DFT results

With scalar-relativistic Hartree-Fock, we obtain for an isolated pair of neutral As and I atoms (lowest electronic state found, spin-unrestricted) (remark: unlike r2SCAN's) a difference between the numbers of majority- and minority-spin electrons at 0.35 Å of 2, a difference between the numbers of majority- and minority-spin electrons at 0.4 Å of 2 and a difference between the numbers of majority- and minority-spin electrons at 0.45 Å of 4.
With scalar-relativistic ωB97M-V, we obtain for a pair of neutral Se and Hg atoms in vacuum (spin treatment: unrestricted, state: lowest found) (remark: unlike r2SCAN's) a difference between the numbers of majority- and minority-spin electrons at 0.35 Å of 2, a difference between the numbers of majority- and minority-spin electrons at 0.45 Å of 0.00 and a difference between the numbers of majority- and minority-spin electrons at 2.4 Å of 0.00.
Calculations on a pair of neutral Xe and Pt atoms in vacuum (spin treatment: unrestricted, state: lowest found) with scalar-relativistic ωB97M-V (remark: unlike r2SCAN's) yield a difference between the numbers of majority- and minority-spin electrons at 0.7 Å of 2.
Calculations on an isolated pair of neutral Ge and Mo atoms (lowest electronic state found, spin-unrestricted) with scalar-relativistic ωB97M-V (remark: unlike r2SCAN's) yield a difference between the numbers of majority- and minority-spin electrons at 0.3 Å of 0.00, a difference between the numbers of majority- and minority-spin electrons at 1.2 Å of 0.00, a difference between the numbers of majority- and minority-spin electrons at 1.3 Å of 2, a difference between the numbers of majority- and minority-spin electrons at 1.8 Å of 2 and a difference between the numbers of majority- and minority-spin electrons at 2 Å of 2.